At the r2SCAN, with independent particles level, Ti3GeN (space group Cmcm) shows an Im(ñ) of the film at 248 nm of 2.04 and a refractive index n of the film at 248 nm of 2.45. According to r2SCAN+U, with independent particles, Cr2GeO6 (space group P42/mnm) has an Im(ñ) of the film at 248 nm of 1.21 and a refractive index n of the film at 248 nm of 2.48. At the r2SCAN with the gap of HSE06, with independent particles level, tetragonal PbTiO3 (space group P4mm) shows an Im(ñ) of the film at 248 nm of 0.83 and a refractive index n of the film at 248 nm of 3.17. According to r2SCAN+rVV10 with the gap of HSE06, with independent particles, AlHg2AgTe4 (space group I-42m) has an Im(ñ) of the film at 248 nm of 1.74 and a refractive index n of the film at 248 nm of 2.61.